Computed values

r2SCAN gives ScCo₄B₄ [P2/c] a volume of 10 Å³ per atom.
r2SCAN predicts that ScNb₂N₃ [C2/m] (remark: 100% if the elements aren't told apart) has a share of the equilibrium shape on its main form of face of 67 %.